Calculated properties

In-Ga-Zn oxide (amorphous, 1:1:2 metal atomic ratio), Zn atom (neighbours O at 1.88, 2.06 and 2.07 Å; H at 1.61 Å; nearest metal Zn at 2.76 Å; 1.61 Å from the defect) at an O vacancy holding two H (charge 0; as two H on metals; the missing O was bonded to 1 In, 1 Ga and 2 Zn; nearest metals In at 2.1 Å, Zn at 2.1 Å, Zn at 2.1 Å, Ga at 2.5 Å and Zn at 3.4 Å); LAK on r2SCAN geometries (remark: such values missed their lab check; a learned potential made the glass); ⁶⁷Zn quadrupolar coupling constant C_Q 24.7 MHz; quadrupole asymmetry parameter η 0.85
ordered Hf₀.₅Zr₀.₅O₂ (space group Pc, No. 7), gallium–gallium complex (Ga_{Hf}–Ga_{Hf}), polar orthorhombic phase, Hf and Zr in alternate (001) planes, charge -1, spin 1/2, about C1 symmetry, nucleus: O with 1 Ga at 1.90 Å, 1 Zr at 2.16 Å and 1 Hf at 2.23 Å, 2.88 Å from the atom with the most spin; DD-PBE0 on HSE06 geometries (remark: this charge is never the stable one); isotropic ¹⁷O HFCC -4.94 MHz; anisotropic part b of the ¹⁷O hyperfine interaction (A∥ = a_iso + 2b) -5.15 MHz; ¹⁷O NQCC -4.04 MHz; integrated spin magnetization in the atom's Voronoi volume 0.028 electrons
In-Ga-Zn oxide (amorphous, 1:4:1 metal atomic ratio), In atom (bonded to 5 O; 2.41 Å from the defect) at interstitial H (charge -1; as a hydroxyl; nearest metals Ga at 2.4 Å, In at 2.4 Å, Ga at 2.5 Å, Zn at 2.6 Å and Ga at 2.7 Å); HSE06 on r2SCAN geometries (remark: such values missed their lab check, which had only other elements; a learned potential made the glass; metals trap two of the electrons, and in HSE06 such forms are almost never as stable as charge +1); ¹¹⁵In quadrupolar coupling constant C_Q 230 MHz
2-atom Fe nanocluster on the Si(100)-(2×1) surface whose dimer atoms are each terminated by one H, best structure found, including reacted configurations; r2SCAN+rVV10 (remark: this method missed its lab check; an atom lies within the surface; the lowest form lies wholly beneath the top layer; it reacts with the surface, and a lower structure may well be missing); energy per atom to break the cluster up completely into isolated adatoms on the surface 0.12 eV; formation energy per atom with respect to bulk metal 1.55 eV; cohesive energy per atom of the adsorbed cluster, including its bonding to the surface, vs. free atoms (positive = bound) 3.33 eV